DFT results

According to r²SCAN+rVV10, SiH4 on the (0001) surface of low quartz, α-SiO2, with 9.7 F per nm² (coverage 0.70 per nm², intact) has a shortest nonbonded Si···F distance between adsorbate Si and surface F of 3.29 angstrom and a maximum adsorption-induced Si–H bond length change of 0.002 angstrom.
According to r²SCAN+rVV10, Si2Cl6 adsorbed on fluorinated wurtzite ZnO(10-10), with 11.9 F per nm² (coverage 0.75 per nm², intact) (remark: the surface is metastable, as it has a lower form; at best metastable, as a reacted form is lower in r2SCAN+rVV10) has a shortest nonbonded Si···F distance between adsorbate Si and surface F of 2.74 angstrom, a largest Si-Si bond length change, adsorbed minus free molecule of 0.037 angstrom and a maximum adsorption-induced Si–Cl bond length change of 0.017 angstrom.
According to r²SCAN+rVV10, SiH4 adsorbed on fluorinated MgO(111), with 13.1 bridging F per nm² (coverage 1.09 per nm², intact) has a shortest nonbonded Si···F distance between adsorbate Si and surface F of 3.05 angstrom and a maximum adsorption-induced Si–H bond length change of 0.001 angstrom.
According to r²SCAN+rVV10, SiF4 adsorbed on the β-Si3N4(0001) surface bearing 6.0 F and 6.0 NH groups per nm² (coverage 0.67 per nm², intact) has a shortest nonbonded Si···F distance between adsorbate Si and surface F of 3.05 angstrom and a maximum adsorption-induced Si–F bond length change of 0.010 angstrom.